Computed values

At the level of a collision-limit estimate on ωB97M-V//PBE0-D3(BJ), the gas-phase reaction AlMeCl2(AsH3) → AlMeCl2 + AsH3 (remark: not checked against measurements) shows a log10 of an upper bound on the high-pressure rate constant in s⁻¹ at 200 °C of 12.5.
At the LAK on r²SCAN geometries level, an O atom (bonded to 3 In and 1 Ga; 3.65 Å from the defect) at interstitial H (charge -1; as a hydroxyl; nearest metals Ga at 2.3 Å, Ga at 2.3 Å, Ga at 2.7 Å, In at 2.8 Å and In at 2.9 Å) in amorphous multicomponent oxide with In, Ga and Zn cations in a mole ratio of 2:3:1 (remark: such values missed their lab check; a learned potential made the glass; metals trap two of the electrons, and in HSE06 such forms are almost never as stable as charge +1) shows a ¹⁷O quadrupole coupling constant (C_Q) of 2.25 MHz.
According to transition-state theory on r²SCAN+rVV10 with PBEsol's prefactor, a single Hf adatom at a close-packed step on the Nb(110) surface (remark: this method missed its lab check on barriers; the slab's magnetism may be an artefact) has a hop frequency per pathway along the bottom of the step at 25 °C of 4.1e+06 s⁻¹, a hop frequency per pathway along the bottom of the step at 100 °C of 5.5e+07 s⁻¹, a hop frequency per pathway along the bottom of the step at 250 °C of 1.1e+09 s⁻¹ and a hop frequency per pathway along the bottom of the step at 400 °C of 5.4e+09 s⁻¹.
According to RPBE, zirconium mononitride (ZrN) (Fm-3m) (in biaxial tension in (110), equal strains in the plane, free along its normal) (remark: past the first instability in r2SCAN) has a mean in-plane Cauchy stress at a biaxial strain of 22% of 45.4 GPa, a mean in-plane Cauchy stress at a biaxial strain of 24% of 45.7 GPa, a mean in-plane Cauchy stress at a biaxial strain of 26% of 45.6 GPa, a mean in-plane Cauchy stress at a biaxial strain of 28% of 44.9 GPa and a mean in-plane Cauchy stress at a biaxial strain of 30% of 44.1 GPa.
According to BEEF-vdW + harmonic transition-state theory on rescaled rev-vdW-DF2 geometries and vibrations, inward diffusion of F at the Si/Ti-terminated C54-TiSi2(131) surface (axes a < b < c, the most weakly bound atom of an adsorbed layer of 9.5 F atoms/nm² (7 per cell), with the others left on the surface, from its most stable site on the surface to that up to 2.15 Å deep) (remark: not checked against measurements; metastable, as a structure with a displaced host atom lies lower; rough, as the saddle is mainly a motion of other atoms; the saddle leads to a state with another adatom moved) has a common logarithm of the first-order rate constant (s⁻¹) at 200 °C of -23.1, a common logarithm of the first-order rate constant (s⁻¹) at 300 °C of -16.9 and a common logarithm of the first-order rate constant (s⁻¹) at 400 °C of -12.5.
According to r²SCAN+rVV10, the reaction O-Ge(OMe)3* + Se(SiMe3)2 → O-Ge(OMe)2(Se(SiMe3))* + SiMe3(OMe) (ligand swap with a co-reactant; following O-H* + Ge(OMe)4 → O-Ge(OMe)3* + MeOH; the grafted Ge is bonded to one O of the surface) on (101) surface of α-cristobalite SiO2 with 4.9 Q³ silanols per nm² (1.63 nm² cell) has a ΔZPE (adsorbed reactants → transition state) of -0.01 eV, a ZPE contribution to the barrier height measured from the separated reactants of -0.02 eV, a zero-point energy correction to the adsorption energy before reaction of -0.01 eV and a zero-point energy correction to the reaction energy (separated reactants to separated products) of 0.01 eV.
At the r²SCAN-D4//rev-vdW-DF2 level, solid Gd(C9H15O2)3(phen) (C9H15O2 has SMILES CC(C)C(=O)C=C([O-])C(C)C) (molecular crystal, space group P21/c, 4 formula units per primitive cell, hypothetical packing copied from the Dy analogue) (remark: the same calculation in rev-vdW-DF2 missed its lab check on differences between like compounds) shows a static sublimation energy without vibrational contributions of 179.0 kJ/mol, an enthalpy of sublimation at 298 K, estimated as the static sublimation energy minus 2RT of 174.1 kJ/mol and a D4 dispersion contribution to the static sublimation energy of 129.7 kJ/mol.
At the rev-vdW-DF2 level, O adatom on Rh(211) precovered with 9.4 CO per nm² (1.07 nm² cell) shows a Bader charge on the adsorbate (net) of -0.70 e, an adsorbate-induced work function change of 0.10 eV and a highest unscaled harmonic adsorbate frequency ω_max of 494 1/cm.
At the r²SCAN ΔSCF level, an In atom (with a share of the trapped electrons; neighbours O at 2.11, 2.17, 2.21 and 2.54 Å; nearest metal Zn at 2.73 Å; 1.75 Å from the defect) at an O vacancy with one H 3.2 Å away (charge -1; as H on metal; the missing O was bonded to 3 In and 1 Ga; the metals nearest to the vacant site are Zn at 1.4 Å, In at 1.8 Å, In at 2.3 Å, Ga at 3.0 Å and Ga at 3.5 Å) in amorphous InGaZnO4 of low density (5.53 g/cm³) (remark: not checked against measurements; a learned potential made the glass; metals trap two of the electrons, and in HSE06 such forms are almost never as stable as charge +1; includes a lasting rearrangement of the glass; without the cell's charged background, about 0.2 eV higher per unit of positive charge) shows an In 3d core-level shift (CLS) from the mean In binding energy in the pristine film of -0.18 eV.
According to PBE0-D3(BJ)//ωB97X-D3(BJ), the gas-phase dissociative electron attachment e⁻ + Ti(NMe2)3(SMe) → Ti(NMe2)2(SMe)⁻ + NMe2 (remark: not checked against measurements) has a reaction threshold energy from thermochemistry at 0 K of 2.73 eV.
At the DFT-PBEsol level, Zn_5/RuAl(110) (clean surface) (lowest heaped or upright form) shows a d_min(Zn-Zn) in the cluster of 2.48 Å, a shortest adsorbate–Al(surface) distance of 2.45 Å, a total Bader charge of the cluster of -0.01 e, a ms of the cluster (Hirshfeld, net) of 0.0 μB and an E_adh, frozen free-cluster reference (positive = bound) of 7.64 eV.
At the HSE06+D3(BJ) level, a near-interfacial H_i defect in the a-HfO2/single-layer WS2 heterostructure (0.4 Å into the monolayer WS2 from interface 1, bonded to 1 O at charge +1, bonded to 1 Hf at charge -1) (remark: one site in one model; shallow levels aren't counted) shows a stable charge state across the band gap of monolayer WS2 of 1 e.
At the ωB97M-V/C-PCM//B3LYP-D4 level, the aqueous GaF2(H2O)-OGa(OH)2(H2O) + F⁻ reaction (Ga–O cleavage, Ga2O3 cluster model) (3 further explicit waters, etchant at 1 mol/L, a path on which the metal first binds the new group) (remark: this method missed its lab check; the change with temperature is unreliable; the metal has fewer neighbors than in many solids, so may react far more easily than its film; the metal may hold too few waters; ωB97M-V's barriers on metals are below measured ones; forms with a further bridge, which can be much lower, were left out) shows a log₁₀(k_TST/s⁻¹) per bond (80 °C, [etchant] = 1 M) of 6.5.
According to r²SCAN with semicore states, an In atom (bonded to 5 O at 2.02 to 2.27 Å) in amorphous In-Zn oxide (In:Zn = 1:2) (defect-free, quenched sample 7) (remark: such values missed their lab check, which had only other elements; a learned potential made the glass) has a C_Q(¹¹⁵In) of -112 MHz.
According to DFT-r2SCAN, the (Al_B + C_B) complex in hexagonal boron nitride (at the measured lattice, charge +1) has an average partial charge from Bader analysis of 2 nitrogen atoms 2.8 Å away from the defect center of -2.27 e, a Bader charge on a single B atom at 2.8 Å from the defect centre of 2.21 e, a Bader charge on a single B atom at 3.3 Å from the defect centre of 2.22 e, an average partial charge from Bader analysis of 4 boron atoms 3.4 Å away from the defect center of 2.22 e, an average partial charge from Bader analysis of 2 boron atoms 3.8 Å away from the defect center of 2.21 e and a Bader charge on a single B atom at 3.9 Å from the defect centre of 2.22 e.
According to rev-vdW-DF2, the surface reaction CH3CH(CH2)CH3(a) → CH3C(CH2)CH3(a) + H(a) on the Al termination of θ-CuAl2(001) in the presence of preadsorbed N (8.2 atoms per nm²) (1.46 nm² cell) (remark: this method missed its lab check on clean surfaces' barriers; the surface itself rearranges; the layer rearranges into a higher form than its reference, and a lower one may exist; the layer rearranges into a lower form than its reference; the layer has a lower arrangement that the search missed; the search may have missed a lower arrangement of the layer; may include a further rebuilding of the surface) has a reverse activation energy relative to the separately adsorbed products of 1.04 eV.
According to RPBE//rev-vdW-DF2, the reaction SiH3N(CH3)2* → SiH2N(CH3)2* + H* on Si-terminated tetragonal MoSi2(112) precovered with 8.1 CO per nm² (1.24 nm² cell) (remark: the surface itself rearranges; the layer rearranges into a lower form than its reference; the layer has a lower arrangement that the search missed; counts from the reactant's rearranged layer; the top may be too high, as its layer is in a higher form than the reactant's; may include a further rebuilding of the surface; only an estimate, as no saddle converged; the reactant is unbound in this method, so this means little) has a barrier height from the adsorbed reactant to the transition state of 1.03 eV.
At the DFT-HSE06 level, the K_Ga defect in beta-gallium(III) oxide (C2/m) (charge -1, spin 1/2, on the Ga site with 6 O at a mean 2.00 Å, about C1 symmetry, nucleus: Ga with 6 O at 1.94 to 2.08 Å, 4.13 Å from the atom with the most spin) (remark: this charge is never the stable one) shows a CQ(⁶⁹Ga) of 11.0 MHz, a η of 0.34, an integrated spin magnetization in the atom's Voronoi volume of 0.001 electrons, a PAW-sphere s spin population of the atom of -0.001 electrons and a Nd↑ − Nd↓ in the atom's PAW sphere of 0.001 electrons.
According to binary-encounter-Bethe (BEB) theory on G0W0 levels//ωB97X-D3(BJ), gaseous SiF4(NH3) (name: amminetetrafluorosilicon) (remark: not checked against measurements) has an electron ionization (EI) cross-section peak energy of 108 eV.
According to BEEF-vdW on rev-vdW-DF2 geometries, an ordered monolayer of the thiol C11H24OS (R-SH → RS* + ½ H2, R = 11-hydroxyundecyl) on bare Ag(111) (remark: not checked against measurements; without the metal adatoms that real thiolates bind; a small difference, which magnifies errors) has an energy change per molecule added on taking the packing density from 3.97 to 4.63 per nm² (negative if energy is released) of -1.4 eV and an energy change per molecule added on taking the packing density from 4.63 to 5.56 per nm² (negative if energy is released) of -0.7 eV.
According to DFT-HSE06, the (Mg_Zn + Sn_Zn) complex in B4 zinc(II) oxide (charge +1, spin 1/2, about Cs symmetry, nucleus: Mg with 4 O at 1.94 to 2.02 Å, part of the defect, 3.3 Å from the atom with the most spin) (remark: probably depends on the cell's size) has a ²⁵Mg quadrupolar coupling constant CQ of 7.87 MHz, a η of 0.39, an integrated spin magnetization in the atom's Voronoi volume of 0.006 electrons and a PAW-sphere s spin population of the atom of 0.001 electrons.
At the PBE0-D3(BJ) on r²SCAN+rVV10 geometries level, the reaction Si-Si + H2S → Si-SH + H-Si of one molecule with one Si-Si bond in a-SiC:H with 42 at.% H (modeled as Si40C44H60) (at one 2.39 Å bond picked for a low product, with the attacked Si bonded to 2 C and 2 Si, and the leaving Si to 1 H, 2 C and 1 Si at angles of 98°, 116° and 116° to the bond) (remark: barely checked against measurements; the glass is a bond-switching model; other bonds change too; probably about 0.2 eV too low, to judge by coupled cluster on molecules) shows a transition-state energy relative to the gas-phase molecule and pristine glass of 1.90 eV and an E_act with respect to the molecule's most favorable state next to the bond of 1.80 eV.
According to HSE06 ΔSCF on r²SCAN geometries, the (As_N + V_Ga) complex in wurtzite gallium(III) nitride (charge -3, atom: As with 3 Ga at 2.32 to 2.33 Å and 3 N at 2.88 to 2.92 Å, part of the defect) (remark: such values missed their lab check) has an As 3d core-level shift with respect to As_Ga in the +2 charge state of -6.84 eV.
According to r²SCAN ΔSCF on HSE06 geometries, an O atom (bonded to 1 H at 0.97 Å, 1 Si at 1.70 Å and 1 In at 2.23 Å; bonded to the added H; 0.6 Å into the amorphous SiO2 from the interface) at N on O's site with added H (charge +6; 0.2 Å into the amorphous InGaZnO4 from the interface) in a stack of amorphous SiO2 on amorphous InGaZnO4 (model 2) (remark: atoms' shifts narrowly missed their lab check; one small model of the interface; includes a wider rearrangement of the stack; an unsure alignment; includes this model's interface dipole) has an oxygen 1s binding energy minus its average over the interior of the amorphous InGaZnO4 lacking the defect of 4.20 eV.